Computed values

According to MACE-MPA-0 (machine-learned potential), ordered Zr2Al0.25In0.75 in Imm2, #44 has a polycrystalline shear modulus in the Voigt-Reuss-Hill approximation of 48.80 GPa, a polycrystalline Young's modulus (Hill) of 126.2 GPa, a highest zone-center phonon frequency of the computed cell of 263.9 cm⁻¹, an energy relative to the composition-weighted average of Zr2In and Zr2Al in their P63/mmc forms of 5.018 meV per atom, a Poisson's ratio (Voigt–Reuss–Hill average) of 0.292 and an isotropic aggregate VP of 4.888 km/s.